[PET-MAD-S 1.6 (machine-learned potential)] Ti5Rh4Pd (P4/mmm, #123): elastic constant C44 = 52.59 GPa, Poisson's ratio (Hill average) = 0.391, longitudinal speed of sound in a polycrystal = 4.989 km/s, transverse speed of sound in a polycrystal = 2.109 km/s, elastic Debye temperature = 288.0 K